Simulation summary

## H2O adsorbed on α-cristobalite SiO2(101) with 2.4 –OSi(CH3)3 and 2.4 –OH per nm², molecular adsorption, coverage 0.61 nm⁻²
RPBE-D3//r2SCAN+rVV10 results
remark: not checked against measurements; one of several forms of this termination
adsorption energy (negative if bound): -0.63 eV

## EtSH adsorbed on hydroxylated monoclinic HfO2(-111), with 2.3 terminal OH and 2.3 bridging OH per nm², molecular adsorption, coverage 0.76 nm⁻²
HSE06-D3//r2SCAN+rVV10 results
remark: not checked against measurements
adsorption energy (negative if bound): -1.19 eV